Calculated properties

With optB88-vdW, we obtain for Mn₂FeZn [P4/mmm] a total magnetic moment per atom of 1.47 μB per atom.

With DFT-r2SCAN, we obtain for MnCr2CuN [P4/mmm] a total magnetic moment per atom of 1.77 μB per atom.